First-principles data

| Formula | Symmetry | Theory | Result |
|---|---|---|---|
| HfPd2Bi | P4/mmm | r2SCAN | hafnium 5d density of states at the Fermi energy per eV per hafnium atom 0.55; palladium 4d density of states at the Fermi energy per eV per palladium atom 0.15; bismuth 6s density of states at the Fermi energy per eV per bismuth atom 0.037; bismuth 6p density of states at the Fermi energy per eV per bismuth atom 0.27 |
| BiSc6P4 | Cmcm | r2SCAN | scandium 3d density of states at the Fermi energy per eV per scandium atom 0.53; bismuth 6s density of states at the Fermi energy per eV per bismuth atom 0.003; bismuth 6p density of states at the Fermi energy per eV per bismuth atom 0.070; phosphorus 3p density of states at the Fermi energy per eV per phosphorus atom 0.046 |